When the MoI$_{4}$* + SiI$_{3}$* → MoI$_{3}$* + SiI$_{4}$* step on the (110) surface of Mo$_{5}$Si$_{3}$ with Si termination is calculated with optB88-vdW//rev-vdW-DF2 (remark: the same calculation in rev-vdW-DF2 missed its lab check; close to its periodic image, so may depend on the cell's size; the saddle is only one stage's, and another may be higher; DFT didn't follow the whole path), the activation energy relative to the separately adsorbed reactants is 1.77 eV.
We ran optB88-vdW//rev-vdW-DF2 on cyclo[C(C(C)(CH$_{3}$))CHCHC(CO)CHCH]* + O* → cyclo[C(C(C)(CH$_{2}$))CHCHC(CO)CHCH]* + OH* on Ru(10$\bar{1}$1) (remark: the same calculation in rev-vdW-DF2 missed its lab check) and found that its activation energy relative to the separately adsorbed reactants is 1.27 eV.
When the formation of Ta(CH$_{3}$)(NH$_{2}$)Cl$_{2}$* and CH$_{4}$* from Ta(CH$_{3}$)$_{2}$(NH$_{2}$)Cl$_{2}$* and H* on the nitrogen-terminated (10$\bar{1}$1) facet of ε-TaN is calculated with rev-vdW-DF2 (remark: this method missed its lab check), the activation energy relative to the separately adsorbed reactants is 1.39 eV.
When NH$_{2}$* + O* → NH* + OH* on γ-TiAl(110) (Al termination) is calculated with RPBE//rev-vdW-DF2 (remark: the saddle has no imaginary mode on a rigid slab; a lower minimum lies just before the saddle), the activation energy relative to the separately adsorbed reactants is 1.14 eV.
When the TaCl$_{5}$* + AlH$_{2}$* → TaCl$_{4}$* + AlH$_{2}$Cl* step on the (110) surface of Al$_{3}$Ta with Al termination is calculated with RPBE//rev-vdW-DF2, the activation energy relative to the separately adsorbed reactants is 0.13 eV.
We ran RPBE//rev-vdW-DF2 on the reaction Al(N(CH3)2)2* + TiBr4* → Al(N(CH3)2)2Br* + TiBr3* on Al-terminated Al3Ti(110) (remark: the program warned about an electronic state) and found that its activation energy relative to the separately adsorbed reactants is 0.65 eV.
When the reaction AlH(CH3)2Cl* + RhCl2* → Al(CH3)2Cl* + RhHCl2* on the Al/Rh-terminated RhAl(110) surface is calculated with r²SCAN+rVV10//rev-vdW-DF2 (remark: the same calculation in rev-vdW-DF2 missed its lab check; a bond is so stretched that an adsorbate may be little more than its pieces; close to its periodic image, so may depend on the cell's size; only an estimate, as no saddle converged; further bonds break past the saddle), the activation energy relative to the separately adsorbed reactants is 0.82 eV.
We ran r²SCAN+rVV10//rev-vdW-DF2 on the conversion of adsorbed Ni(tmeda)Cl$_{2}$ and adsorbed AlI$_{3}$ to adsorbed Ni(tmeda)Cl and adsorbed AlClI$_{3}$ on the Al/Ni termination of NiAl(110) (tmeda: tetramethylethylenediamine) (remark: the same calculation in rev-vdW-DF2 missed its lab check; the saddle is mainly another motion than the bond's breaking; further bonds break past the saddle; the top lies below the separated reactants or products) and found that its activation energy relative to the separately adsorbed reactants is -0.12 eV.
When the reaction SiH4* + Cl* → SiH3* + HCl* on Rh(111) precovered with 4.0 Cl per nm² (1.01 nm² cell) is calculated with r²SCAN+rVV10//rev-vdW-DF2 (remark: the same calculation in rev-vdW-DF2 missed its lab check on clean surfaces' barriers; an adsorbed state may be short-lived; it may split as it lands; the saddle has no imaginary mode on a rigid slab; a lower path, on which other bonds change too, may exist; DFT didn't follow the whole path; the slab's lower magnetic state isn't used), the activation energy relative to the separately adsorbed reactants is 0.25 eV.
We ran RPBE//rev-vdW-DF2 on the elementary step *RhF$_{6}$ + *SiH$_{3}$ → *RhF$_{5}$ + *SiH$_{3}$F on the Si-terminated RhSi(011) surface (MnP structure, b < a < c) (remark: only an estimate, as no saddle converged) and found that its activation energy relative to the separately adsorbed reactants is 0.56 eV.
When Br* + SiH$_{4}$* → HBr* + SiH$_{3}$* on Si-terminated TaSi$_{2}$(10$\bar{1}$2) is calculated with rev-vdW-DF2 (remark: this method missed its lab check; only an estimate, as no saddle converged), the activation energy relative to the separately adsorbed reactants is 1.58 eV.
When the ALD surface step Ti(CH$_{3}$)* + H* → Ti* + CH$_{4}$* on the N/Ti-terminated TiN(100) slab is calculated with RPBE//rev-vdW-DF2 (remark: the saddle is only one stage's, and another may be higher; a lower minimum lies just before the saddle; DFT didn't follow the whole path), the activation energy relative to the separately adsorbed reactants is 0.07 eV.
We ran optB88-vdW//rev-vdW-DF2 on adsorbed MoBr$_{4}$ + adsorbed Si → adsorbed MoBr$_{3}$ + adsorbed SiBr on Si-terminated tetragonal MoSi$_{2}$(112) (remark: the same calculation in rev-vdW-DF2 missed its lab check; a lower path, on which other bonds change too, may exist) and found that its activation energy relative to the separately adsorbed reactants is 0.88 eV.
When the reaction IrCl(CO)$_{3}$* + B* → Ir(CO)$_{3}$* + BCl* on the Ir(111) surface is calculated with r²SCAN+rVV10//rev-vdW-DF2 (remark: the same calculation in rev-vdW-DF2 missed its lab check), the activation energy relative to the separately adsorbed reactants is 0.69 eV.
We ran optB88-vdW//rev-vdW-DF2 on the surface step CoH* + H* → Co* + H$_{2}$* on the Co(0001) surface (remark: the same calculation in rev-vdW-DF2 missed its lab check; probably too high; only an estimate, as no saddle converged) and found that its activation energy relative to the separately adsorbed reactants is 0.81 eV.
When the reaction (CH3)2NNH2* + O* → CH3N(CH2)NH2* + OH* on W(110) is calculated with rev-vdW-DF2 (remark: this method missed its lab check), the activation energy relative to the separately adsorbed reactants is 1.40 eV.